Calculated properties

With r2SCAN+rVV10//rev-vdW-DF2, we obtain for the dissociation of adsorbed CH<sub>3</sub>C(CH<sub>2</sub>)OH into adsorbed CH<sub>3</sub>C(CH)OH and H on the Co/Si-terminated CoSi<sub>2</sub>(110) surface (remark: not checked against measurements) a reaction energy E<sub>rxn</sub>, non-interacting separate adsorbates of 0.05 eV.
With r2SCAN+rVV10, we obtain for the etch step I(g) → I (on the site's own Ge), with the surface's Ge-I parted (the first reaction of I• near the Ge-Si back bond of (*Si)GeI3) on Si(111) covered by 1 ML H (one per top Si atom) (1.15 nm² slab cell) (remark: this method missed its lab check on barriers; a barrierless path may exist; another bond may react more easily; semilocal DFT tends to lower or remove radicals' barriers; without the halogen atom's spin-orbit coupling) a relative energy of the transition state, with the separated reactants as zero of 0.24 eV.
Calculations on the reaction Mo(PF3)3* → Mo(PF3)2* + PF3* on Si-terminated tetragonal MoSi2(112) with optB88-vdW//rev-vdW-DF2 (remark: the same calculation in rev-vdW-DF2 missed its lab check) yield a forward barrier E<sub>a</sub>,fwd, referenced to the adsorbed reactant of 0.82 eV.
Calculations on a stack of pseudomorphic GaP on Si(001) (interface (1)) with HISS (remark: not checked against measurements) yield a conduction band offset (CBM of GaP less that of Si) of 0.30 eV.
With LAK on r2SCAN geometries, we obtain for an In atom (bonded to 5 O; 3.80 Å from the defect) at an O vacancy holding one H (charge +1; as H on metal; the missing O was bonded to 1 In, 2 Ga and 1 Zn; nearest metals Ga at 1.9 Å, Ga at 2.2 Å, In at 2.3 Å, Zn at 2.5 Å and Ga at 3.0 Å) in low-density amorphous structure of InGaZnO<sub>4</sub> at 4.75 grams per cubic centimetre (remark: such values missed their lab check, which had only other elements; a learned potential made the glass) a ¹¹⁵In quadrupolar coupling constant C_Q of -218 MHz.
Calculations on the reactant complex of the gas-phase reaction CH3C(O)OH + Si(OCH3)(OSiH3)3 → Si(OH)(OSiH3)3 + CH3OC(CH3)O (singlet; second reactant: a molecular model of a methoxy group; surface modeled: silica) with PBE0-D3(BJ)//ωB97X-D3(BJ) (remark: not checked against measurements) yield a relative enthalpy ΔH at 298 K (isolated reactants taken as zero) of -44.0 kJ/mol.
Calculations on an O atom (bonded to 1 In, 1 Ga and 1 Zn at 1.80 to 2.14 Å) in amorphous oxide with a metal composition of In:Ga:Zn = 4:2:3 (quenched structure 1, no defects) with LAK on r2SCAN geometries (remark: such values missed their lab check; a learned potential made the glass) yield a ¹⁷O QCC (C_Q) of -3.24 MHz.
With r²SCAN, we obtain for interstitial Os in Os2Al3 in I4/mmm (remark: not checked against measurements; its lowest form is Os on Al's site plus Al interstitial; uses lower magnetic states in which it wasn't relaxed) an effective formation energy at 300 °C and exact stoichiometry of 6.70 eV and a binding energy (Os on Al's site and Al interstitial, positive means attraction) of -0.11 eV.